an orthorhombic barium vanadium sulfide(110) slab (d_slab = 17.2 Å) was studied in DFT (PBEsol), where its surface formation energy equals 0.34 J m-2.

Within r2SCAN meta-GGA, the (010) surface of Pd8Zn3P2 in Cmmm (12.7 Å film) is found to have a D(E) averaged from about 0.2 eV below to about 0.2 eV above E_F of 0.234 states/eV per atom.

The (11-20) surface of AuSnAs in P3m1 (5.9 Å film) was studied in SevenNet-0 (machine-learned potential), where its surface formation energy equals 0.25 J m-2.

A Zr_Hf center in HfAt₄ in P1̄ (on 1 of 6 sublattice sites) was studied in HISS, where its calculated widest DOS gap near the Fermi level E_F equals 2.538 eV and its calculated energy separation between the highest filled and lowest empty states equals 2.538 eV.

Within AM05, a V_Si⁰ center in ditantalum silicide in Pnma (24-atom supercell) is found to have a D(E) averaged from about 0.4 eV below to about 0.4 eV above E_F of 0.450 states/eV per atom.

A Liᵢ⁰ center in HfVO₄ in P2/c (24-atom cell, chemical potentials of the pure elements) was studied in HSE06 hybrid DFT (remark: doubtful: it includes the strain energy of another functional's geometry), where its formation energy equals -0.69 eV.

Within DFT (PBEsol), a V_Bi⁰ center in BaMg₂Bi₂ in I4/mmm (45-atom supercell) is found to have a calculated energy separation between the highest filled and lowest empty states of 0.000 eV.

Within r2SCAN meta-GGA, a Mg₂Y₂Cu(110) slab in Ibam (d_slab = 11.5 Å) is found to have a calculated band-gap energy of 0.00 eV.

Sc₃Rh₂Cu in P2/m was studied in SevenNet-0 (machine-learned potential), where its volume per atom equals 17.2 Å^3/atom.

An In_Al center (site 2 of 3) in ordered Ga₀.₅Al₀.₅P in C2 (on 1 of 9 sublattice sites) was studied in DFT (PBEsol), where its substitution energy equals 0.87 eV.

A Ru_Co center (next to 2 Co and 10 Cu) in Co₂PtCu₅ in Cmmm (on 1 of 8 sublattice sites) was studied in PET-OMat-S (machine-learned potential), where its substitution energy equals 0.51 eV.

Within r2SCAN meta-GGA, a V_In⁰ center in BaAuZnIn in R3m (32-atom cell, chemical potentials of the pure elements) is found to have a formation energy of 0.98 eV.

An Al_Be⁰ center in BeInAlSe₄ in I4̄ (56-atom supercell) was studied in TM, where its calculated widest DOS gap near the Fermi level E_F equals 1.821 eV and its calculated energy separation between the highest filled and lowest empty states equals 0.000 eV.

Within r2SCAN meta-GGA, Zr₄CN in F222 is found to have a lattice constant a of 6.473 Å, a b-axis length of 6.475 Å, a lattice parameter c of 9.702 Å, a mass density of 6.385 g/cm^3, a nearest-neighbor distance averaged over all atoms of 2.269 Å and an average distance d_avg from Zr to the 3 nearest atoms of 2.286 Å.

The (101) surface of MgIn2Se4 in I-42m (15.5 Å film) was studied in HSE12, where its E_vac − E_VBM equals 6.75 eV.

Within MACE-MPA-0 (machine-learned potential), a Te_Cl center (2-fold site) in H₄CdCN₂OCl₂ in P1̄ (on 1 of 8 sublattice sites) (remark: doubtful: it includes the strain energy of another functional's geometry) is found to have a substitution energy of 2.39 eV.